{"compound": "amorphous InGaZnO_x (In/Ga/Zn molar ratio 2/2/1)", "system": "Ga atom (with a share of the trapped electrons; neighbours O at 1.87, 1.89 and 1.90 Å; nearest metal In at 2.57 Å; 3.64 Å from the defect) at interstitial H (charge -1; as a hydroxyl; nearest metals Ga at 2.3 Å, In at 2.7 Å, Ga at 2.9 Å, In at 2.9 Å and Ga at 2.9 Å)", "method": "r2SCAN ΔSCF", "remark": "not checked against measurements; a learned potential made the glass; metals trap two of the electrons, and in HSE06 such forms are almost never as stable as charge +1; without the cell's charged background, about 0.2 eV higher per unit of positive charge", "Ga 2p core-level binding energy shift relative to the Ga average in the defect-free film [eV]": -0.65}
{"compound": "wurtzite GaN, 180° DW, (10-10) wall plane, V_N at the wall", "system": "zigzag IDB*, defect charge +1 e, 1 defect/99 Å² of domain wall, wall constrained to stay flat while moving", "method": "PBEsol on r2SCAN+rVV10 geometries", "remark": "not checked against measurements; uncorrected for its images' field, which can attract the wall", "migration barrier for the domain-wall step through the defect, easier direction [eV]": 2.813, "activation energy for the domain wall to step through the defect (harder direction) [eV]": 2.997, "ΔE_barrier for the DW to pass the defect, overall, easier direction [eV]": 3.541, "overall energy barrier for the domain wall to pass the defect, harder direction [eV]": 3.548}
{"compound": "gas-phase reaction B(tBu)3 → BH(tBu)2 + Me2C=CH2", "method": "ωB97M(2)//PBE0-D3(BJ)", "remark": "the same calculation in ωB97M-V missed its lab check", "enthalpy of activation, ΔH‡, at T = 298 K for one step [kJ mol⁻¹]": 127.2}
{"compound": "gaseous C6H5F", "system": "name: fluorobenzene", "method": "ωB97M-V//ωB97X-D3(BJ)", "vertical ionisation energy (VIE) [eV]": 9.26, "IP_ad [eV]": 9.01}
{"compound": "HfO2", "space_group": "Pca21", "system": "vacancy of O next to a vacancy of O, charge -1, spin 1/2, on the O site with 4 Hf at a mean 2.18 Å and the O site with 4 Hf at a mean 2.18 Å, about C1 symmetry, nucleus: Hf with 6 O at 2.06 to 2.22 Å, 3.4 Å from the atom with the most spin", "method": "DD-PBE0 on HSE06 geometries", "remark": "hardly checked against measurements for such a metal; this charge is never the stable one; the electron may be partly the host's own; the orbital term is left out, and may be large; the isotropic part lacks core polarization", "A_iso(¹⁷⁷Hf) [MHz]": -14.4, "dipolar ¹⁷⁷Hf hyperfine coupling constant T (A∥ = a_iso + 2T) [MHz]": 1.48}
{"compound": "bare, unpassivated (100) TiN", "system": "N atom (bonded to 2 C, and to Ti of the surface) of intact adsorbed imidazole, surface coverage 0.86 nm⁻²", "method": "r2SCAN ΔSCF on r2SCAN+rVV10 geometries", "remark": "not checked against measurements; the hole is probably overscreened in this small cell", "core-level N 1s binding-energy shift (relative to N bonded to 2 C in gaseous imidazole, after adding the adsorbate-free surface's work function) [eV]": -1.67, "final-state (screening) part of the N 1s shift (relative to N bonded to 2 C in gaseous imidazole, after adding the adsorbate-free surface's work function) [eV]": -3.32}
{"compound": "H-terminated Ge(111)", "system": "reaction AsH3(g) + H* → AsH2* + H2(g) (exchange with a surface group; the two bonds swap partners) at a surface Ge atom, 1.25 nm² surface cell", "method": "HSE06-D3(BJ)//r2SCAN+rVV10 with a CCSD(T) cluster correction", "remark": "not checked against measurements", "energy of adsorption before reaction, with negative values for bound states [eV]": -0.22, "ΔE_rxn from the separated reactants to the separated products [eV]": -0.60, "reaction energy to the adsorbed product state, referenced to the separated reactants, before desorption [eV]": -0.65, "E_des (product) [eV]": 0.04}
{"compound": "gaseous NiCp(allyl)", "system": "name: (allyl)(cyclopentadienyl)nickel", "method": "ωB97M-V//ωB97X-D3(BJ)", "energy of the rearranged cation relative to the cation at the neutral geometry [eV]": -0.26}
{"compound": "wurtzite AlN", "system": "vacancy on the aluminum sublattice complexed with a hafnium-for-aluminum substitution (V_Al–Hf_Al), most stable geometry for each charge state", "method": "r²SCAN", "remark": "not checked against measurements", "minimum eigenvalue of the elastic dipole tensor P(q = -1), electron chemical potential at the VBM (positive for a defect that expands the host) [eV]": -4.2, "elastic dipole tensor, middle principal component, q = -1, EF at VBM, positive if the defect expands the lattice [eV]": 21.4, "highest principal component of the elastic dipole tensor, P_max (charge state -1, Fermi level at the valence band maximum, positive for expansion of the host) [eV]": 22.8}
{"compound": "Si at the Σ = 9 (221)[1-10] symmetric tilt grain boundary in fcc Cu", "system": "sitting substitutionally on Cu positions, solute excess counted as 5.21 solute atoms per nm²", "method": "LAK + Landauer transport", "remark": "the same calculation in r2SCAN missed its lab check on pure metals' clean boundaries; may not be converged", "segregation-induced change in GB specific resistance [fΩ m²]": 0.139, "resistance-area product [fΩ m²]": 0.394, "average electron reflection coefficient [%]": 30.9, "ballistic Landauer conductance per unit area [×10¹⁵ S/m²]": 0.7854}
{"compound": "gas-phase ion-pair formation e⁻ + BHEt2 → BHEt⁺ + C2H5⁻ + e⁻", "method": "ωB97M-V//ωB97X-D3(BJ)", "remark": "not checked against measurements", "thermodynamic threshold (T = 0 K) [eV]": 11.31}
{"compound": "rock salt GaN with Sc on 45.8% of the cation sites", "system": "stress-free, one quasi-random Ga26Sc22N48 cell", "method": "HSE06 on r2SCAN+rVV10 geometries", "remark": "not checked against measurements", "valence-band-edge shift from the wurtzite phase, referenced to the anions [eV]": 0.72, "ΔCBM vs. wurtzite, anion alignment [eV]": -0.54}